DFT results

Formula & Space group & System & Theory & Remark & Result \\
\hline
low-cristobalite SiO$_{2}$(101) (single-silanol coverage: 4.9 nm⁻²) & - & band of the skeletal bend at N bonded to two C and Si (mixed with the skeletal bend at Si bonded to two C, N and O; rock of CH3 bonded to C; one mode per cell) at the reacting site after the step O-H* + SiMe3(NEt2) → O-SiMe2(NEt2)* + CH4, computational cell 1.6 nm² in area & rev-vdW-DF2 & such values missed their lab check in r2SCAN+rVV10; the product may have lower forms & ω$_{harm}$ 502 cm-1 \\
adsorbate-free Rh(111) & - & band of the bend of CH bonded to two C and Co (mixed with the C-C stretch of CH bonded to two C and Co; the 4th highest in wavenumber of 6 such; 2 modes per cell) at the reacting site after the step CoCp(CO)2 → Co(C5H5)(CO)* + CO*, computational cell 1.0 nm² in area & r2SCAN+rVV10 & such values missed their lab check in r2SCAN+rVV10; the product may have lower forms & ω$_{harm}$ (intensity-weighted mean) 1016 cm-1; harmonic wavenumber ν̃ of the deuterated analogue (D instead of H) 778 cm-1 \\
wurtzite GaN & P6$_{3}$mc & complex of a Fe substitutional on Ga and a Be interstitial defect, charge 0, Cs symmetry, local vibrational mode: the 3rd highest of 4 found about its light atoms, in a phonon gap & HSE06 at r2SCAN's lattice & its lab check passed, but had no case like this & harmonic vibrational wavenumber 401 cm-1 \\
α-Al$_{2}$O$_{3}$ & R$\bar{3}$c & complex of a C substitutional on Al and a Si substitutional on Al, charge -1, C1 symmetry, local vibrational mode: the 2nd highest of 5 & PBEsol at r2SCAN's lattice & its lab check passed, but had no case like this & harmonic vibrational wavenumber 1037 cm-1 \\
a-InGaZnO$_{4}$ surface at a coverage of 6.9 OH/nm² & - & band of the bend of OH bonded to Ga (one mode per cell) at the reacting site before the step O-SnMe3* + H2O → O-SnMe2(OH)* + CH4 (earlier: SnMe4 binds at O-H and loses Me as CH4), computational cell 1.2 nm² in area & r2SCAN+rVV10 & such values missed their lab check in r2SCAN+rVV10; one small patch, and a learned potential made the glass & ω$_{harm}$ 820 cm-1 \\
β-Si3N4(0001) with 6.0 NH2 and 6.0 NH per nm² & - & band of the skeletal bend at C bonded to three C and Ru (the higher in wavenumber of 2 such; one mode per cell) at the reacting site after the step N-H* + Ru(EtCp)(dmpd) → N-Ru(EtCp)* + Hdmpd (dmpd = 2,4-dimethylpentadienyl), 1.5 nm² cell & rev-vdW-DF2 & such values missed their lab check in r2SCAN+rVV10; the product may have lower forms & ω$_{harm}$ 625 cm-1 \\
hydroxylated m-HfO$_{2}$($\bar{1}$11) surface (OH coverage: 2.3 nm⁻² terminal, 2.3 nm⁻² bridging) & - & loss peak (mostly the O-H stretch of hydrogen-bonded OH bonded to two Hf) in the infrared difference spectrum (after less before, reacting groups only, field normal to the surface, 20 cm-1 line width) of the step O-H* + TiCl4 → O-TiCl3* + HCl, computational cell 1.3 nm² in area & r2SCAN+rVV10 & such values missed their lab check in r2SCAN+rVV10; the product may have lower forms & ω$_{harm}$ 3109 cm-1 \\
2H-WSe$_{2}$ & - & complex of a N substitutional on Se and an O substitutional on Se, 2H polytype, at the measured lattice, charge -1, C3v symmetry, local vibrational mode: the 5th highest of 5, mostly of atoms other than the defect's N and O, degenerate, in a phonon gap & r²SCAN & its lab check passed, but had no case like this & harmonic vibrational wavenumber 153 cm-1 \\
3C-SiC & F$\bar{4}$3m & complex of a P substitutional on Si and a Si monovacancy, 3C polytype, charge -1, Cs symmetry, local vibrational mode: the highest of 3, mainly a stretch of C-P & RPBE at r2SCAN's lattice & may lie within the host's longitudinal optical band & harmonic vibrational wavenumber 975 cm-1 \\
adsorbate-free Ru(0001) & - & band of the symmetric Ru-C stretch of CH bonded to two C and Ru (one mode per cell) at the reacting site after the step RuCp2 → C10H9Ru* + H* (RuCp2 dissociates at a C-H bond of a ring), computational cell 1.0 nm² in area & PBEsol & such values missed their lab check in r2SCAN+rVV10; the product may have lower forms & ω$_{harm}$ 350 cm-1 \\
Si(001)-(2×1) slab with the remaining surface sites passivated by hydrogen & - & band of the wag of GeH2 bonded to two Ge (mixed with the bend of SiH bonded to Ge and two Si; one mode per cell) at the reacting site after the step Ge2H6(g) → Ge2H5* + H* (at the two atoms of one dimer (bare Si and bare Ge)), computational cell 2.4 nm² in area & PBEsol & the product may have lower forms & ω$_{harm}$ 575 cm-1 \\
m-ZrO$_{2}$ & - & complex of a N substitutional on O and a Sr substitutional on Zr, charge +3, at a 3-fold site of O, C1 symmetry, local vibrational mode: the highest of 2 & HSE06 at r2SCAN's lattice & its lab check passed, but had no case like this & harmonic vibrational wavenumber 1391 cm-1 \\
hexagonal La$_{2}$O$_{3}$ & - & complex of an Al substitutional on La and a Hf substitutional on La, charge +1, C1 but nearly Cs symmetry, local vibrational mode: the highest of 5, mainly a stretch of O-Al & RPBE at r2SCAN's lattice & its lab check passed, but had no case like this & harmonic vibrational wavenumber 677 cm-1 \\
adsorbate-free Mo(110) & - & band of the antisymmetric Mo-O stretch of O bonded to C and three Mo (mixed with the skeletal bend at Mo bonded to 10 Mo and O; one mode per cell) at the reacting site before the step OMe* + H* → MeOH (earlier: MeOH dissociates at a bond to H), computational cell 1.1 nm² in area & PBEsol & such values missed their lab check in r2SCAN+rVV10 & ω$_{harm}$ 333 cm-1 \\
adsorbate-free Ir(111) & - & band of the symmetric C-H stretch of CH3 bonded to Ir (one mode per cell) at the reacting site after the step GaMe3 → GaMe2* + Me*, computational cell 1.0 nm² in area & rev-vdW-DF2 & such values missed their lab check in r2SCAN+rVV10; the product may have lower forms & ω$_{harm}$ 2914 cm-1 \\
diamond-cubic Ge & Fd$\bar{3}$m & complex of substitutional As and a F interstitial defect, at the measured lattice, charge 0, C3v symmetry, local vibrational mode: the only one, mainly a stretch of Ge-F & PBEsol & the cell may be too small & ω$_{harm}$ (64-site cell, 1 k-point) 313 cm-1 \\
H-saturated Si$_{0.5}$Ge$_{0.5}$(100)-(2×1) with one H per dimerized surface atom & - & band of the bend of GeH bonded to Ge and two Si (2 modes per cell) at the reacting site before the step Si-H* + Hf(NEtMe)4 → Si-Hf(NEtMe)3* + HNEtMe, computational cell 1.2 nm² in area & rev-vdW-DF2 & one random arrangement of the alloy & ω$_{harm}$ (intensity-weighted mean) 532 cm-1 \\
adsorbate-free Ag(111) & - & band of the antisymmetric deformation of CH3 bonded to N (the higher in wavenumber of 2 such; 2 modes per cell) at the reacting site after the step SiMe3(NMe2) → SiMe3* + NMe2*, computational cell 1.2 nm² in area & rev-vdW-DF2 & such values missed their lab check in r2SCAN+rVV10; the product may have lower forms & ω$_{harm}$ (intensity-weighted mean) 1435 cm-1 \\
bare TiN(100) & - & band of the Ti-O stretch of O bonded to Mo and Ti (mixed with the Mo-O stretch of O bonded to Mo and Ti; the higher in wavenumber of 2 such; one mode per cell) at the reacting site after the step MoO2Cl2 → MoO2Cl* + Cl*, 1.2 nm² cell & rev-vdW-DF2 & such values missed their lab check in r2SCAN+rVV10; the product may have lower forms & ω$_{harm}$ 419 cm-1 \\
cubic Y$_{2}$O$_{3}$ & - & complex of a N substitutional on O and a H interstitial defect, charge 0, C1 symmetry, local vibrational mode: the 3rd highest of 3, a bend or wag of H across its bond to N & RPBE at r2SCAN's lattice & - & harmonic vibrational wavenumber 699 cm-1 \\